Calculated properties

cubic CuBr(100)/tetragonal ZnSiAs<sub>2</sub>(100) heterostructure, lattice match 3
functional: r²SCAN+rVV10 with dielectric-dependent hybrid r²SCAN band edges
remark: not checked against measurements
valence offset (film less substrate): -0.37 eV
conduction offset (film less substrate): 0.53 eV

cubic InAs(100)/chalcopyrite MgGeAs<sub>2</sub>(001) heterostructure
functional: r²SCAN+rVV10
remark: not checked against measurements
valence offset (film less substrate): 0.14 eV
conduction offset (film less substrate): -1.04 eV

Fd-3m La2Zr2O7(110) on Fm-3m BaF2(110)
functional: r²SCAN+rVV10
work of separation: 0.62 J/m²
shortest distance across: 2.27 Å
interface dipole: 0.94 eV

Mo<sub>2</sub>N(001) (anti-anatase type) with a Cr(110) overlayer
functional: r²SCAN+rVV10
spacing: 1.95 Å

tetragonal InGaAs<sub>2</sub>(100) [zincblende (110)]/tetragonal Cu<sub>2</sub>HgSiTe<sub>4</sub>(001) junction
functional: r²SCAN+rVV10
work of separation: 0.50 J/m²
shortest distance across: 2.32 Å
interface dipole: 0.00 eV

cubic Fe(110)/cubic CuI(110) interface
functional: r²SCAN+rVV10 with HSE06 band edges
remark: this method failed a lab check: a barrier's change between two metals on one substrate
electron barrier: 1.10 eV
hole barrier: 1.46 eV

Zn on ZnTe(001)
functional: r²SCAN with HSE06 band edges
remark: this method failed a lab check: a barrier's change between two contacts on one III–V crystal; this method failed a lab check: a barrier's change between two nitrides or other such compounds on Si or Ge
electron barrier: 0.97 eV
hole barrier: 0.99 eV

tetragonal CdGeAs<sub>2</sub>(110)/tetragonal AgInS<sub>2</sub>(110) heterostructure
functional: r²SCAN+rVV10 with dielectric-dependent hybrid r²SCAN band edges
remark: not checked against measurements
valence offset (film less substrate): 1.02 eV
conduction offset (film less substrate): -0.28 eV

monoclinic TaSe<sub>3</sub>(001)/tetragonal Ga<sub>2</sub>AsP(100) [zincblende (110)] junction
functional: r²SCAN+rVV10
shortest distance across: 2.32 Å
interface dipole: 1.07 eV

Hg<sub>0.5</sub>Zn<sub>0.375</sub>Mg<sub>0.125</sub>S/MgS heterojunction, strained to GaAs (001)
functional: HSE06 + SOC
electron barrier from the first layer into the second: 1.723 eV
hole barrier from the first layer into the second: 1.119 eV
theoretical first layer's gap: 1.692 eV
theoretical second layer's gap: 4.534 eV

MgPd on diamond(001)
functional: r²SCAN with HSE06 band edges
remark: this method failed its lab check
electron barrier: 4.37 eV
hole barrier: 0.93 eV

orthorhombic Cu<sub>2</sub>CdGeS<sub>4</sub>(010)/rhombohedral Bi<sub>2</sub>Te<sub>2</sub>Se(0001) junction
functional: r²SCAN+rVV10
work of separation: 0.27 J/m²
shortest distance across: 3.48 Å
interface dipole: 0.06 eV

trigonal Ag<sub>2</sub>F(10-10)/rock-salt NdN(100) interface
functional: r²SCAN+rVV10 with HSE06 band edges
remark: this method failed a lab check: a barrier's change between two metals on one substrate; 4f levels left out
electron barrier: 0.27 eV
hole barrier: 0.22 eV

tetragonal Pd<sub>4</sub>Se(100)/monoclinic As<sub>2</sub>Te<sub>3</sub>(001) junction
functional: r²SCAN+rVV10
remark: this method failed a lab check: work of separation
work of separation: 2.39 J/m²

ZrSi2-type HfGe<sub>2</sub>(010)/c-BN(110) interface
functional: r²SCAN+rVV10 with HSE06 band edges
remark: this method failed a lab check: a barrier's change between two metals on one substrate
electron barrier: 2.58 eV
hole barrier: 3.21 eV

Si(001)/NiSi<sub>2</sub>(001) heterointerface with S atoms occupying Si sites, 0.84 × 10¹⁴ atoms per square centimeter
functional: r2SCAN
remark: an idealized interface; this method failed its lab check
segregation energy (from the interior of Si): -0.82 eV
segregation energy (from the interior of NiSi2): -0.63 eV
shift of the electron barrier (doped less clean): 0.00 eV

GaAs<sub>1−x</sub>Sb<sub>x</sub> (x = 0.75)/In<sub>x</sub>Ga<sub>1−x</sub>As (x = 0.75) heterojunction, strained to InP (001)
functional: HSE06 + SOC
electron barrier from the first layer into the second: -0.734 eV
hole barrier from the first layer into the second: 0.548 eV
theoretical first layer's gap: 0.634 eV
theoretical second layer's gap: 0.448 eV

Amm2 BaTiO3(100) on I4/mmm Ca4As2O(001)
functional: r²SCAN+rVV10
work of separation: 1.42 J/m²
shortest distance across: 2.32 Å
interface dipole: 0.22 eV

bcc W(110)/C-type Pr<sub>2</sub>O<sub>3</sub>(110) junction
functional: r²SCAN+rVV10
shortest distance across: 1.85 Å
interface dipole: 3.05 eV

amorphous Si0.8Zr0.2O1.45N0.36 on 4H-SiC
functional: r2SCAN
remark: a learned potential made the glass
insulator density: 2.902 g/cm³
insulator's optical permittivity: 2.856

Im-3m Ta(100) on P41212 TeO2(101)
functional: r²SCAN+rVV10 with HSE06 band edges
remark: this method failed a lab check: a barrier's change between two metals on one substrate
electron barrier: 1.74 eV
hole barrier: 2.38 eV

KTaO3/K0.5Na0.5Ta0.75Nb0.25O3 on SrTiO3(001)
functional: a dielectric-dependent hybrid + SOC
remark: this method failed a lab check: barrier for electrons
electron barrier from the first layer into the second: -0.063 eV

hexagonal Ti<sub>2</sub>AlC(0001)/orthorhombic CaSO<sub>4</sub>(001) junction
functional: r²SCAN+rVV10
remark: this method failed a lab check: work of separation
work of separation: 1.89 J/m²

4H-SiC/a-Si<sub>0.8</sub>Sc<sub>0.2</sub>O<sub>1.9</sub> interface
functional: r2SCAN
remark: a learned potential made the glass
insulator density: 2.397 g/cm³
insulator's optical permittivity: 2.375

W<sub>5</sub>Si<sub>3</sub>/InAs(001) Schottky junction
functional: r2SCAN
interface energy: 1.50 J/m²

crystalline MoWC<sub>2</sub>/a-ZrO<sub>2</sub> interface, with 2 interfacial O atoms per nm²
functional: r2SCAN
remark: a learned potential made the glass; this method failed its lab check
effective work function: 4.609 eV

amorphous Y0.6Al0.4O1.5 on SiGe
functional: r²SCAN with hybrid band edges
remark: a learned potential made the glass; this method failed its lab check
electron barrier: 2.081 eV
hole barrier: 3.243 eV

LiYF<sub>4</sub>(112) (scheelite type) with a Co(0001) overlayer
functional: r²SCAN+rVV10 with HSE06 band edges
electron barrier: 4.05 eV

Td-WTe<sub>2</sub>/monolayer HfS<sub>2</sub> contact
functional: r²SCAN+rVV10 with HSE06 band edges
remark: this method failed a lab check: a barrier's change between two contacts, against spectra
electron barrier: 0.257 eV
hole barrier: 1.796 eV

TiSi on Si(001), with segregated Mg
functional: r²SCAN with HSE06 band edges
remark: this method failed its lab check
electron barrier: 0.40 eV
hole barrier: 0.72 eV

Al(100)/monolayer MoSi<sub>2</sub>N<sub>4</sub> contact
functional: r²SCAN+rVV10
unrelaxed work of separation: 0.282 J/m²
spacing: 3.633 Å
work function of the contact: 4.466 eV
change of vacuum level on adding the sheet: -0.290 eV

rhombohedral SrCN<sub>2</sub>(01-12)/orthorhombic PtO<sub>2</sub>(100) junction
functional: r²SCAN+rVV10
work of separation: 1.47 J/m²
shortest distance across: 2.06 Å
interface dipole: -3.24 eV